Compound, Symmetry, System, Theory, Work function [eV]
LaY5Sb6, C2/m, "(010) surface, 19.6 Å film", optPBE-vdW, 4.17
Ta₂Nb₂CN (112̄0) surface, "P3m1, no. 156", d_slab = 7.8 Å, HSE, 3.38
Ta₄Cr, -, "(100)-cut slab, approx. thickness: 7 Å, orientation: {210} (parent cubic basis), substitution: Nb for outermost Ta", HSE, 3.91
SrZn₂GeSi (100) surface, "I4mm, no. 107", d_slab = 8.7 Å, r2SCAN+SOC, 3.37